{"formula": "InGaN2", "sg": "#166", "xc": "GFN1-xTB (tight binding)", "volume [Å³ per atom]": 12.6}
{"formula": "ZrCoP", "sg": "#216", "xc": "WC", "mean electron effective mass [electron masses]": 2.60}
{"formula": "InGa3N2As2", "sg": "Pm", "xc": "PBE", "density of states within about 0.2 eV of the Fermi level [states/eV per atom]": 0.112}
{"formula": "Re3Fe3Pt2", "sg": "Amm2", "xc": "PET-OMat-S (machine-learned potential)", "formation energy [eV per atom]": -0.08}
{"formula": "MnNbP2", "sg": "#164", "case": "at 4.5 GPa", "xc": "AM05", "volume [Å³ per atom]": 13.4}
{"formula": "Mg2GeSiN4", "sg": "#7", "xc": "SevenNet-0 (machine-learned potential)", "remark": "without LO-TO splitting", "highest zone-center phonon frequency [cm⁻¹]": 854}
{"formula": "WMo3O12", "sg": "#6", "case": "+0.5% biaxial strain in the (001) plane", "xc": "PBE0", "calculated smallest direct gap [eV]": 4.410}
{"formula": "TiMoN2F4", "sg": "#38", "xc": "PET-MAD-S 1.6+D3(BJ) (machine-learned potential)", "lowest optical phonon at the zone centre (negative if imaginary) [cm⁻¹]": 89.50}